DFT results

Gd3SnO (space group Pnma) was studied in HSE06, where its calculated band gap equals 0.00 eV.

Within evGW0, monoclinic InSeS (space group P21/c) is found to have a calculated band gap of 2.36 eV.

tetragonal ZnCuAgGeTe4 (space group I-4) was studied in HSE06, where its calculated band gap equals 0.95 eV.

monoclinic Zn9Co3Sc (space group C2/m) was studied in r2SCAN, where its calculated band gap equals 0.00 eV.

Within r2SCAN+U, orthorhombic V4CaO10 (space group Pmm2) is found to have a calculated band gap of 0.32 eV.

Within DD-RSH-CAM with spin-orbit coupling, Ge2Se3 (space group P21/c) is found to have a calculated band gap of 2.13 eV. Measurements on Ge2Se3 (amorphous) find an optical gap of 1.8 eV.

Within HSE06, monoclinic IrS4 (space group P21/c) is found to have a calculated band gap of 0.00 eV.

monoclinic V4NaO8 (space group Cm) was studied in r2SCAN+U, where its calculated band gap equals 0.45 eV.